First-principles data

SnGaCaSr (Amm2) was studied in r2SCAN, where its Vzz at the Sr nucleus equals 2.40 ×10²¹ V/m², its asymmetry parameter of the electric field gradient at Sr equals 0.18, its magnitude of the Sr quadrupole coupling constant equals 17.7 MHz, its position of the highest-frequency peak in the strontium NQR spectrum equals 2.94 MHz, its Vzz at the Ca nucleus equals -0.62 ×10²¹ V/m² and its asymmetry parameter of the electric field gradient at Ca equals 0.72.

Within r²SCAN+rVV10, ScY3Na4Te8 (R-3m) is found to have a Vzz at the Y nucleus of 0.50 ×10²¹ V/m², an asymmetry parameter of the electric field gradient at Y of 0.58, a Vzz at the Sc nucleus of -0.32 ×10²¹ V/m², an asymmetry parameter of the electric field gradient at Sc of 0.00, a magnitude of the Sc quadrupole coupling constant of 1.70 MHz and a position of the highest-frequency peak in the scandium NQR spectrum of 0.364 MHz.

Within r²SCAN+rVV10, C13H15ClMoO3 (P-1) is found to have a Vzz at the Mo nucleus of -10.6 ×10²¹ V/m², an asymmetry parameter of the electric field gradient at Mo of 0.80, a magnitude of the Mo quadrupole coupling constant of 5.63 MHz, a position of the highest-frequency peak in the molybdenum NQR spectrum of 1.54 MHz, a Vzz at the Cl nucleus of 18.3 ×10²¹ V/m² and an asymmetry parameter of the electric field gradient at Cl of 0.08.

Pd3ZnAg4O8 (C2/m) was studied in r2SCAN, where its Vzz at the Zn nucleus equals 3.48 ×10²¹ V/m², its asymmetry parameter of the electric field gradient at Zn equals 0.02, its magnitude of the Zn quadrupole coupling constant equals 10.3 MHz and its position of the highest-frequency peak in the zinc NQR spectrum equals 3.08 MHz.

Within r²SCAN+rVV10, 3BS (Pb4O8SH2) is found to have a Vzz at the S nucleus of 1.00 ×10²¹ V/m², an asymmetry parameter of the electric field gradient at S of 0.87, a magnitude of the S quadrupole coupling constant of 1.68 MHz and a position of the highest-frequency peak in the sulfur NQR spectrum of 0.937 MHz.

Within r2SCAN, SnAg2Mg (P4/mmm) is found to have a Vzz at the Mg nucleus of 0.31 ×10²¹ V/m², an asymmetry parameter of the electric field gradient at Mg of 0.00, a magnitude of the Mg quadrupole coupling constant of 1.48 MHz, a position of the highest-frequency peak in the magnesium NQR spectrum of 0.444 MHz, a Vzz at the Ag nucleus of -5.54 ×10²¹ V/m² and an asymmetry parameter of the electric field gradient at Ag of 0.00.

PdRh2Mg8 (C2/m) was studied in r2SCAN, where its Vzz at the Rh nucleus equals -0.80 ×10²¹ V/m², its asymmetry parameter of the electric field gradient at Rh equals 0.78, its Vzz at the Pd nucleus equals 1.81 ×10²¹ V/m², its asymmetry parameter of the electric field gradient at Pd equals 0.88, its magnitude of the Pd quadrupole coupling constant equals 28.8 MHz and its position of the highest-frequency peak in the palladium NQR spectrum equals 7.77 MHz.

Within r2SCAN, NbGaBa2O6 (R-3m) is found to have a Vzz at the Ga nucleus of 1.26 ×10²¹ V/m², an asymmetry parameter of the electric field gradient at Ga of 0.00, a magnitude of the Ga quadrupole coupling constant of 5.20 MHz and a position of the highest-frequency peak in the gallium NQR spectrum of 2.60 MHz.

Within r²SCAN+rVV10, NaCs3Te2 (Ibam) is found to have a Vzz at the Na nucleus of -0.163 ×10²¹ V/m², an asymmetry parameter of the electric field gradient at Na of 0.02, a magnitude of the Na quadrupole coupling constant of 0.409 MHz, a position of the highest-frequency peak in the sodium NQR spectrum of 0.204 MHz, a Vzz at the Te nucleus of 6.26 ×10²¹ V/m² and an asymmetry parameter of the electric field gradient at Te of 0.63.

RhLa2Ge2 (C2/m) was studied in r2SCAN, where its Vzz at the Rh nucleus equals 14.2 ×10²¹ V/m² and its asymmetry parameter of the electric field gradient at Rh equals 0.28.

Within r2SCAN, Ir2Y5Ge (I4/mcm) is found to have a Vzz at the Ge nucleus of -1.07 ×10²¹ V/m², an asymmetry parameter of the electric field gradient at Ge of 0.00, a magnitude of the Ge quadrupole coupling constant of 5.09 MHz and a position of the highest-frequency peak in the germanium NQR spectrum of 0.848 MHz.

CuNi5Ge3 (P63/mcm) was studied in r2SCAN, where its Vzz at the Cu nucleus equals -1.77 ×10²¹ V/m², its asymmetry parameter of the electric field gradient at Cu equals 0.00, its magnitude of the Cu quadrupole coupling constant equals 9.40 MHz, its position of the highest-frequency peak in the copper NQR spectrum equals 4.70 MHz, its Vzz at the Ge nucleus equals 7.87 ×10²¹ V/m² and its asymmetry parameter of the electric field gradient at Ge equals 0.16.

Within r²SCAN+rVV10, NbSeBr3 (P2/c) is found to have a Vzz at the Nb nucleus of -12.7 ×10²¹ V/m², an asymmetry parameter of the electric field gradient at Nb of 0.19, a magnitude of the Nb quadrupole coupling constant of 98.5 MHz, a position of the highest-frequency peak in the niobium NQR spectrum of 16.4 MHz, a Vzz at the Se nucleus of 39.2 ×10²¹ V/m² and an asymmetry parameter of the electric field gradient at Se of 0.21.

Within r2SCAN, Pd4Se (Fdd2) is found to have a Vzz at the Se nucleus of -6.55 ×10²¹ V/m² and an asymmetry parameter of the electric field gradient at Se of 0.03.

Within r²SCAN+rVV10, barium ditelluride (BaTe2) (C2/c) is found to have a Vzz at the Ba nucleus of -2.13 ×10²¹ V/m², an asymmetry parameter of the electric field gradient at Ba of 0.09, a magnitude of the Ba quadrupole coupling constant of 12.1 MHz, a position of the highest-frequency peak in the barium NQR spectrum of 6.07 MHz, a Vzz at the Te nucleus of 77.2 ×10²¹ V/m² and an asymmetry parameter of the electric field gradient at Te of 0.13.

CaLa5P6 (C2/m) was studied in r²SCAN+rVV10, where its Vzz at the Ca nucleus equals 0.05 ×10²¹ V/m², its asymmetry parameter of the electric field gradient at Ca equals 0.70, its magnitude of the Ca quadrupole coupling constant equals 0.046 MHz and its position of the highest-frequency peak in the calcium NQR spectrum equals 0.009 MHz.

Within r²SCAN+rVV10, PuCsTe2 (R-3m) is found to have a Vzz at the Cs nucleus of -9.15 ×10²¹ V/m², an asymmetry parameter of the electric field gradient at Cs of 0.07, a magnitude of the Cs quadrupole coupling constant of 0.759 MHz, a position of the highest-frequency peak in the cesium NQR spectrum of 0.162 MHz, a Vzz at the Te nucleus of -2.14 ×10²¹ V/m² and an asymmetry parameter of the electric field gradient at Te of 0.07.

Within r2SCAN, lithium gadolinium borate (Li6Gd(BO3)3) (P21/c) is found to have a Vzz at the Gd nucleus of 9.14 ×10²¹ V/m², an asymmetry parameter of the electric field gradient at Gd of 0.31, a magnitude of the Gd quadrupole coupling constant of 281 MHz and a position of the highest-frequency peak in the gadolinium NQR spectrum of 142 MHz.

Within r2SCAN, AlNiScN (P4/nmm) is found to have a Vzz at the Sc nucleus of 0.07 ×10²¹ V/m², an asymmetry parameter of the electric field gradient at Sc of 0.00, a magnitude of the Sc quadrupole coupling constant of 0.367 MHz, a position of the highest-frequency peak in the scandium NQR spectrum of 0.079 MHz, a Vzz at the Ni nucleus of 4.31 ×10²¹ V/m² and an asymmetry parameter of the electric field gradient at Ni of 0.00.

Mg2NiH4 (C2/c) was studied in r2SCAN, where its Vzz at the Ni nucleus equals -0.73 ×10²¹ V/m², its asymmetry parameter of the electric field gradient at Ni equals 0.50, its magnitude of the Ni quadrupole coupling constant equals 2.86 MHz and its position of the highest-frequency peak in the nickel NQR spectrum equals 1.49 MHz.

MnRhAs2 (P-3m1) was studied in r2SCAN, where its Vzz at the As nucleus equals 3.27 ×10²¹ V/m², its asymmetry parameter of the electric field gradient at As equals 0.02, its magnitude of the As quadrupole coupling constant equals 24.6 MHz and its position of the highest-frequency peak in the arsenic NQR spectrum equals 12.3 MHz.

Within r²SCAN+U, ScNiAc2O6 (C2/m) is found to have a Vzz at the Ni nucleus of -6.64 ×10²¹ V/m², an asymmetry parameter of the electric field gradient at Ni of 0.01, a magnitude of the Ni quadrupole coupling constant of 26.0 MHz, a position of the highest-frequency peak in the nickel NQR spectrum of 13.0 MHz, a Vzz at the Sc nucleus of -2.62 ×10²¹ V/m² and an asymmetry parameter of the electric field gradient at Sc of 0.36.

Within r2SCAN, ScAgAl (P-6m2) is found to have a Vzz at the Al nucleus of 2.90 ×10²¹ V/m², an asymmetry parameter of the electric field gradient at Al of 0.00, a magnitude of the Al quadrupole coupling constant of 10.3 MHz and a position of the highest-frequency peak in the aluminum NQR spectrum of 3.08 MHz.

Within r2SCAN, K2HgCl4·H2O (Pbam) is found to have a Vzz at the O nucleus of -13.9 ×10²¹ V/m², an asymmetry parameter of the electric field gradient at O of 0.88, a magnitude of the O quadrupole coupling constant of 8.59 MHz, a position of the highest-frequency peak in the oxygen NQR spectrum of 2.32 MHz, a Vzz at the H nucleus of 3.76 ×10²¹ V/m² and an asymmetry parameter of the electric field gradient at H of 0.11.

Fr2SiO2(OH)2 (P-1) was studied in r2SCAN, where its Vzz at the Si nucleus equals -4.40 ×10²¹ V/m² and its asymmetry parameter of the electric field gradient at Si equals 0.81.

Zn2TiZr2 (Cmmm) was studied in r2SCAN, where its Vzz at the Zr nucleus equals -6.26 ×10²¹ V/m², its asymmetry parameter of the electric field gradient at Zr equals 0.38, its magnitude of the Zr quadrupole coupling constant equals 26.6 MHz, its position of the highest-frequency peak in the zirconium NQR spectrum equals 7.77 MHz, its Vzz at the Ti nucleus equals 1.49 ×10²¹ V/m² and its asymmetry parameter of the electric field gradient at Ti equals 0.39.

Al8MoSc3 (R3m) was studied in r2SCAN, where its Vzz at the Mo nucleus equals 0.47 ×10²¹ V/m², its asymmetry parameter of the electric field gradient at Mo equals 0.00, its magnitude of the Mo quadrupole coupling constant equals 0.249 MHz and its position of the highest-frequency peak in the molybdenum NQR spectrum equals 0.075 MHz.

ZnPdNiSr (R3m) was studied in r2SCAN, where its Vzz at the Sr nucleus equals -8.74 ×10²¹ V/m², its asymmetry parameter of the electric field gradient at Sr equals 0.00, its magnitude of the Sr quadrupole coupling constant equals 64.5 MHz, its position of the highest-frequency peak in the strontium NQR spectrum equals 10.7 MHz, its Vzz at the Ni nucleus equals 3.10 ×10²¹ V/m² and its asymmetry parameter of the electric field gradient at Ni equals 0.00.

C17H11MnN5S2 (C2/c) was studied in r²SCAN+rVV10, where its Vzz at the Mn nucleus equals 3.97 ×10²¹ V/m², its asymmetry parameter of the electric field gradient at Mn equals 0.34, its magnitude of the Mn quadrupole coupling constant equals 31.7 MHz, its position of the highest-frequency peak in the manganese NQR spectrum equals 9.30 MHz, its Vzz at the S nucleus equals 19.9 ×10²¹ V/m² and its asymmetry parameter of the electric field gradient at S equals 0.04.

CoLaGeSi (P21/m) was studied in r2SCAN, where its Vzz at the Si nucleus equals 1.21 ×10²¹ V/m² and its asymmetry parameter of the electric field gradient at Si equals 0.16.

InMnLiCl6 (P42nm) was studied in r²SCAN+U, where its Vzz at the Li nucleus equals 0.031 ×10²¹ V/m², its asymmetry parameter of the electric field gradient at Li equals 0.97, its magnitude of the Li quadrupole coupling constant equals 0.030 MHz, its position of the highest-frequency peak in the lithium NQR spectrum equals 0.017 MHz, its Vzz at the Mn nucleus equals 1.52 ×10²¹ V/m² and its asymmetry parameter of the electric field gradient at Mn equals 0.59.

W3MoS8 (P-6m2) was studied in r²SCAN+rVV10, where its Vzz at the Mo nucleus equals -7.79 ×10²¹ V/m², its asymmetry parameter of the electric field gradient at Mo equals 0.00, its magnitude of the Mo quadrupole coupling constant equals 4.15 MHz and its position of the highest-frequency peak in the molybdenum NQR spectrum equals 1.24 MHz.